DFT results

When orthorhombic ZrSiS4 in Cmmm is calculated with LDA, the lowest optical-branch frequency at the BZ center (negative for an imaginary mode) is -34.71 cm⁻¹.
When trigonal PtCuAl3 in P3m1 (-1% biaxial strain in the (0001) plane) is calculated with r²SCAN, the lowest optical-branch frequency at the BZ center (negative for an imaginary mode) is 123.6 cm⁻¹.
When tetragonal PtH4 in I41md (+2% biaxial strain in the (001) plane, other dimensions held) is calculated with PBEsol, the lowest optical-branch frequency at the BZ center (negative for an imaginary mode) is 113.4 cm⁻¹.
When orthorhombic CrB in Cmcm (+2% uniaxial strain along [010]) is calculated with LDA, the lowest optical-branch frequency at the BZ center (negative for an imaginary mode) is 281.5 cm⁻¹.
When trigonal Cd3HgS4 in P3m1 is calculated with r²SCAN, the lowest optical-branch frequency at the BZ center (negative for an imaginary mode) is 24.43 cm⁻¹.
When rhombohedral ScInN2 in R-3m (-1% biaxial strain in the (10-10) plane) is calculated with PBE, the lowest optical-branch frequency at the BZ center (negative for an imaginary mode) is 127.4 cm⁻¹.
When monoclinic AlGa3O6 in Cm is calculated with PBE, the lowest optical-branch frequency at the BZ center (negative for an imaginary mode) is 111.6 cm⁻¹.
We ran PBE on trigonal Cu2InAlO4 in P-3m1 and found that its lowest optical-branch frequency at the BZ center (negative for an imaginary mode) is 50.66 cm⁻¹.
When IrCo3Si4 in R3 (-3% biaxial strain in the (0001) plane) is calculated with MACE-MPA-0 (machine-learned potential), the lowest optical-branch frequency at the BZ center (negative for an imaginary mode) is 140.9 cm⁻¹.
We ran Tersoff (force field) on GeSi3 in P-4m2 (+3.6% biaxial strain in the (100) plane, other dimensions held) and found that its lowest optical-branch frequency at the BZ center (negative for an imaginary mode) is 207.9 cm⁻¹.
When monoclinic Li5TaO5 in C2/m is calculated with SevenNet-l3i5 (machine-learned potential), the lowest optical-branch frequency at the BZ center (negative for an imaginary mode) is 114.5 cm⁻¹.
When trigonal SnPtS4 in P-3m1 is calculated with r²SCAN+rVV10, the lowest optical-branch frequency at the BZ center (negative for an imaginary mode) is 28.47 cm⁻¹.